{"formula": "monoclinic SrAgF4", "sg": "C2/m, no. 12", "case": "300 K", "xc": "r²SCAN", "median phonon group velocity (heat-carrying modes, minimum-κ direction) [km/s]": 1.4, "median lifetime of heat-carrying phonons along the direction of lowest thermal conductivity [ps]": 8.8}
{"formula": "monoclinic CoCrS3", "sg": "P21/m, no. 11", "case": "300 K", "xc": "r²SCAN", "median speed of the phonons responsible for heat conduction along the easiest heat-flow direction [km/s]": 2.5, "median phonon scattering time for heat-carrying modes in the direction of best heat conduction [ps]": 9.7}